Simulation summary

When trigonal Th2N2S (space group P-3m1, trigonal) is calculated with r2SCANh, of the electrons alone, at long wavelengths, the birefringence δ is 0.008 and the real part of the refractive index is 2.591.